Calculations on Sn4BiSb (space group Pmmm) with r2SCAN+rVV10 yield a density of states at the Fermi level with spin-orbit coupling of 0.52 per eV per atom. With r2SCAN+rVV10, we obtain for AgTeSe (space group I4mm) a density of states at the Fermi level with spin-orbit coupling of 0.40 per eV per atom.